Calculated properties

We ran PBEsol on Mn2Sn [P-62m, #189] and found that its net spin moment is 2.04 μB/atom. Measurements on Mn2Sn (P63/mmc) find a saturation moment per atom of 0.9 μB.